Mg2HfTiP4 (P-1) / PBEsol / D(E) averaged from about 0.4 eV below to about 0.4 eV above E_F 0.263 states/eV per atom
trigonal Al3Cu2 (P-3m1, #164) / BEEF-vdW / D(E) averaged from about 0.4 eV below to about 0.4 eV above E_F 0.267 states/eV per atom
Na2RuF6 (P-31m), neutral Ru-on-Na antisite, 27-atom cell / PBEsol / D(E) averaged from about 0.4 eV below to about 0.4 eV above E_F 0.465 states/eV per atom / spin polarization near the Fermi level -85.79 % / net spin magnetization integrated over the cell 5 μB / maximum atom-resolved spin moment 0.946 μB
tetragonal Ni2CoSb (P4/mmm, #123), Pb on the Sb site, site fraction 1/8 / HSE06 / D(E) averaged from about 0.4 eV below to about 0.4 eV above E_F 0.513 states/eV per atom
orthorhombic CuMg2 (Fddd, #70) / r2SCAN / D(E) averaged from about 0.4 eV below to about 0.4 eV above E_F 0.310 states/eV per atom
Y2NiAl8 (P4/mmm), neutral Al vacancy (site 2 of 3), 33-atom cell / HSE06 / D(E) averaged from about 0.4 eV below to about 0.4 eV above E_F 0.272 states/eV per atom
tetragonal diplatinum silicide (Pt2Si) (I4/mmm, #139), Zn on the Pt site, site fraction 1/16 / HSEsol / D(E) averaged from about 0.4 eV below to about 0.4 eV above E_F 0.236 states/eV per atom
orthorhombic ZnZr2O (Cmcm, #63) / LDA / D(E) averaged from about 0.4 eV below to about 0.4 eV above E_F 0.520 states/eV per atom
tetragonal Nb3B2 (P4/mbm, #127), Au on the Nb site (6-fold site), site fraction 1/18 / r²SCAN+SOC / D(E) averaged from about 0.4 eV below to about 0.4 eV above E_F 0.354 states/eV per atom
cubic AuMn3N (Pm-3m, #221), neutral vacant N site, supercell size: 35 atoms / r²SCAN+rVV10 (remark: not the ground state) / D(E) averaged from about 0.4 eV below to about 0.4 eV above E_F 0.308 states/eV per atom / spin polarization near the Fermi level -16.70 % / net spin magnetization integrated over the cell 77.89 μB / maximum atom-resolved spin moment 3.689 μB
hexagonal Sc5Si3 (P63/mcm, #193), Y on the Sc site (15-fold site), site fraction 1/30 / r2SCAN / D(E) averaged from about 0.4 eV below to about 0.4 eV above E_F 0.606 states/eV per atom
tetragonal CuTa4Te4Se4 (I-4m2, #119), neutral interstitial B, supercell size: 26 atoms / BEEF-vdW / D(E) averaged from about 0.4 eV below to about 0.4 eV above E_F 0.405 states/eV per atom